First-principles data

| compound | symmetry | functional | ρ [g/cm^3] | ⟨dNN⟩ [Å] | a [Å] | c-axis lattice parameter [Å] | ⟨dNN⟩ (Ba site, 7-fold coordination) [Å] |
|---|---|---|---|---|---|---|---|
| Ba₂PtAu | Amm2 | DFT-r2SCAN | 8.786 | 3.170 | 4.774 | 11.93 | 3.357 |